| Crystal | Symmetry | Theory | Computed smallest direct gap [eV] | experiment |
|---|---|---|---|---|
| GaN | P63/mmc, no. 194 | HSE06@PBE | 2.806 | GaN (2H, P63mc): band gap 3.44 eV (direct) |